According to PBE0, InAl4Sb5 in R3m has a theoretical bandgap energy of 2.2 eV.